Calculated properties

| crystal | symmetry | case | functional | result |
|---|---|---|---|---|
| rhenium silicide (Re5Si3) | I4/mcm | - | r²SCAN | mean atomic volume 13.5 Å^3/atom |
| MgS2O6 | R-3 | - | r²SCAN | mean atomic volume 13.1 Å^3/atom |
| K2PdPo2 | Immm | - | r²SCAN | mass density 5.70 g/cm3; E_hull (compound itself excluded from the hull) -11 meV per atom; cohesive energy 2.81 eV atom⁻¹ |
| barium magnesium fluoride (Ba2MgF6) | P63mc | - | r²SCAN | magnetization M 0.00 μ_B/atom |
| manganese metagermanate | C2/m | - | r2SCAN+U | calculated minimum vertical gap between the valence and conduction bands 1.99 eV |
| calcium beryllium oxide (CaBeO2) | P3121 | - | r²SCAN | bulk modulus B_0 144 GPa |
| strontium vanadium fluoride (SrVF6) | Fm-3m | element: K | r2SCAN+U | average binding energy of interstitial K 3.55 eV atom⁻¹; V_avg for K intercalation 3.55 V; ΔV/V_0 on K insertion 1.6 %; ΔE vs. competing phases (K-filled host) 64 meV per atom; magnitude of the volume change per added K atom 2.4 Å^3 |
| lutetium yttrium oxide (LuY3O6) | R-3 | - | r²SCAN | calculated electronic band gap 4.46 eV |